DFT results

Task: estimate the r2SCAN result for cubic Be31CrC16 (I-43m) (remark: the magnetic order is undecided).
Answer: largest atomic magnetic moment 2.45 Bohr magnetons, volume magnetization μ0M 0.14 T and magnitude of the spin polarization at the Fermi level 100 %

Q: What does r2SCAN give for the (101) face of orthorhombic RuNiW2 (Pmmn) (treated as non-magnetic)?
A: The workfunction is 4.37 eV.

Task: estimate the r2SCAN result for cubic AlLi5H2F6 (P4_332).
Answer: ρ 2.22 g/cc, energy above the lowest-energy combination of other phases 54 meV atom⁻¹ and cohesive energy per atom 4.13 eV/atom

Task: estimate the r2SCAN result for the (0001) surface of Nb2IrB3 (P-3m1).
Answer: workfunction 4.44 eV

Q: What does the study of adsorption in HSE06 (starting from r2SCAN's structures) give for the (001) face of orthorhombic potassium graphite (KC8) (Fddd)?
A: The Ead of O using HSE06 is 0.48 eV.

Task: estimate the r2SCAN result for the (10-11) face of C40 titanium disilicide (P6_222).
Answer: r²SCAN adsorption energy E_ads of molecularly adsorbed H2 -0.21 eV

Task: estimate the PBEsol result for Sc4Ru3Sn (P4/mmm).
Answer: modulus of rigidity 53 GPa and Young's modulus (Y) 142 GPa

Q: What does r2SCAN give for the (010) face of monoclinic Al2GaP3 (Cc)?
A: The valence band maximum below the vacuum level is 5.86 eV.

Q: What does G0W0@r2SCAN (with r2SCAN's spin-orbit coupling added) give for NaBiS2 (I41/amd)?
A: The calculated lowest direct G₀W₀ quasiparticle gap including SOC is 0.50 eV and the calculated minimum direct gap minus fundamental gap from G0W0 with spin-orbit coupling is 0.00 eV.

Task: estimate the r2SCAN result for strontium dicarbide-II.
Answer: modulus of rigidity 15.9 GPa and Young's modulus (Y) 42.9 GPa

Q: What does r2SCAN+rVV10 give for the (101) face of orthorhombic Al2CdAgLiS5 (C222)?
A: The surface energy per unit area is 0.72 J/m².

Q: What does r2SCAN give for rhombohedral Al2Ni3Si3 (R3m)?
A: The net magnetic moment μ is 0.00 Bohr magnetons per atom.

Q: What does r2SCAN give for monoclinic Ga5Ni6LiO16 (C2)?
A: The calculated minimum direct energy gap is 0.44 eV.

Q: What does r2SCAN give for TiMoTe (I4/mmm)?
A: The volume is 19.6 A^3/atom.

Task: estimate the r2SCAN result for cubic Os7Hf4Ge6 (Im-3m).
Answer: ρ 15.30 g/cc, energy above the lowest-energy combination of other phases -5 meV atom⁻¹, cohesive energy per atom 6.70 eV/atom and N(EF) 0.04 per eV per atom

Q: What does r2SCAN+rVV10 give for anti-Ruddlesden-Popper Sr4P2O?
A: The net magnetic moment μ is 0.00 Bohr magnetons per atom.

Task: estimate the r2SCAN result for rhombohedral Fe2Mn4V5 (R-3m).
Answer: E_f -0.18 eV/atom

In experiments on CdSiP2 (chalcopyrite, I-42d), the density is 4 g/cm³.
Task: estimate the r2SCAN+rVV10 result for CdSiP2 (P41212).
Answer: ρ 3.82 g/cc, energy above the lowest-energy combination of other phases 97 meV atom⁻¹ and cohesive energy per atom 3.49 eV/atom

Q: What does r2SCAN give for the (101) face of orthorhombic CeBa2O4 (Pbam)?
A: The surface energy per unit area is 0.68 J/m².

Task: estimate the a fit to the RPA's screening (on r2SCAN's bands) result for wurtzite aluminium phosphide.
Answer: inverse screening length 1.21 Å⁻¹

Q: What does HSE06 give for trigonal TiCu2SrS4 (P3_121)?
A: The net magnetic moment μ is 0.00 Bohr magnetons per atom.

Task: estimate the r2SCAN+rVV10 result for triclinic MoSn3AlHg4Ag7Te8Se8 (P1).
Answer: calculated energy band gap 0.00 eV

Q: What does HSE06 give for Mg3WN4 (P2/c)?
A: The E_f is -0.82 eV/atom.

Task: estimate the r2SCAN result for trigonal AlGa2Ni3 (P-3m1).
Answer: net magnetic moment μ 0.00 Bohr magnetons per atom

Q: What does r2SCAN give for the (10-10) face of hexagonal Os3B4 (P6_3/mmc)?
A: The workfunction is 5.11 eV.

Task: estimate the HSE06 result for Gd3Al4SiO11N (F222).
Answer: calculated minimum direct energy gap 3.93 eV

Task: estimate the r2SCAN+rVV10 result for Mg2Al2Te2Se3 (P-3m1).
Answer: net magnetic moment μ 0.00 Bohr magnetons per atom

Q: What does r2SCAN give for the (112) face of orthorhombic WZrSi (Pnma)?
A: The surface energy per unit area is 2.50 J/m².

Q: What does r2SCAN give for the (211) face of cubic BePt6Fe2 (Fm-3m) (remark: perhaps lowered by a distortion)?
A: The surface energy per unit area is 1.29 J/m².

Q: What does r2SCAN+rVV10 give for triclinic PdZn11Te8Se4 (P1)?
A: The net magnetic moment μ is 0.00 Bohr magnetons per atom.

Q: What does DD-r2SCANH with spin-orbit coupling give for rhombohedral ScSbO3 (R-3)?
A: The minimum direct energy gap less the fundamental gap with the dielectric-dependent hybrid DD-r²SCANH is 0.96 eV.

Q: What does r2SCAN give for GdAg15Al7[BO3(OH)](BO4)7 (P1)?
A: The K0 is 135 GPa.